amorphous-phase InGaZnO4, In atom (bonded to 6 O; 3.20 Å from the defect) at interstitial H (charge -1; as H on metal; nearest metals Ga at 1.6 Å, In at 2.5 Å, In at 2.8 Å, In at 3.1 Å and Ga at 3.2 Å)
functional: DFT (r2SCAN)
remark: such values missed their lab check, which had only other elements; a learned potential made the glass; usually not the lowest form at this charge
quadrupole coupling C_Q of ¹¹⁵In: -137 MHz
field-gradient asymmetry η: 0.36

amorphous In-Ga-Zn oxide (In:Ga:Zn = 2:1:1), In atom (neighbours O at 2.05, 2.13, 2.26, 2.28 and 2.40 Å; H at 1.83 Å; nearest metal Ga at 3.05 Å; 1.83 Å from the defect) at an O vacancy holding one H (charge +1; as H on metal; the missing O was bonded to 3 In and 1 Zn; nearest metals In at 1.9 Å, In at 2.2 Å, In at 2.3 Å, Ga at 3.5 Å and Zn at 3.5 Å)
functional: LAK on r2SCAN geometries
remark: such values missed their lab check, which had only other elements; a learned potential made the glass; includes a lasting rearrangement of the glass
quadrupole coupling C_Q of ¹¹⁵In: -282 MHz
field-gradient asymmetry η: 0.84

amorphous In-Ga-Zn oxide (In:Ga:Zn = 5:1:3), In atom (bonded to 5 O at 2.12 to 2.19 Å), defect-free, quenched sample 1
functional: HSE06 on r2SCAN geometries
remark: such values missed their lab check, which had only other elements; a learned potential made the glass
quadrupole coupling C_Q of ¹¹⁵In: -197 MHz

non-crystalline In–Ga–Zn oxide with [In]:[Ga]:[Zn] = 4:2:3, In atom (bonded to 5 O at 2.06 to 2.38 Å), defect-free, quenched sample 4
functional: LAK on r2SCAN geometries
remark: such values missed their lab check, which had only other elements; a learned potential made the glass
quadrupole coupling C_Q of ¹¹⁵In: 100 MHz

amorphous InZnO_x (In/Zn = 5/1), In atom (bonded to 4 O and 1 H; to 4 O without the defect; 1.92 Å from the defect) at interstitial H (charge -1; as H on metal; nearest metals In at 1.9 Å, In at 1.9 Å, Zn at 2.8 Å, Zn at 2.9 Å and In at 3.1 Å)
functional: HSE06 on r2SCAN geometries
remark: such values missed their lab check, which had only other elements; a learned potential made the glass; usually not the lowest form at this charge; includes a lasting rearrangement of the glass
quadrupole coupling C_Q of ¹¹⁵In: 257 MHz

non-crystalline In–Ga–Zn oxide with [In]:[Ga]:[Zn] = 3:2:1, In atom (with a share of the trapped electrons; neighbours O at 2.04, 2.18, 2.19 and 2.50 Å; nearest metal Ga at 2.94 Å; 4.62 Å from the defect) at an O vacancy holding one H (charge -1; as H on metal; the missing O was bonded to 2 In and 2 Ga; nearest metals In at 2.0 Å, In at 2.3 Å, Ga at 2.3 Å, Ga at 2.3 Å and In at 2.9 Å)
functional: LAK on r2SCAN geometries
remark: such values missed their lab check, which had only other elements; a learned potential made the glass; it may ionize in a larger cell; metals trap two of the electrons, and in HSE06 such forms are almost never as stable as charge +1
quadrupole coupling C_Q of ¹¹⁵In: 269 MHz
field-gradient asymmetry η: 0.35

amorphous In-Zn oxide (In:Zn = 2:1), In atom (bonded to 6 O at 2.13 to 2.36 Å), defect-free, quenched sample 2
functional: HSE06 on r2SCAN geometries
remark: such values missed their lab check, which had only other elements; a learned potential made the glass
quadrupole coupling C_Q of ¹¹⁵In: -220 MHz

non-crystalline In–Ga–Zn oxide with [In]:[Ga]:[Zn] = 3:1:1, In atom (bonded to 5 O at 2.07 to 2.22 Å) (the lower in coupling of 2 such), defect-free, quenched sample 2
functional: LAK on r2SCAN geometries
remark: such values missed their lab check, which had only other elements; a learned potential made the glass
quadrupole coupling C_Q of ¹¹⁵In: 154 MHz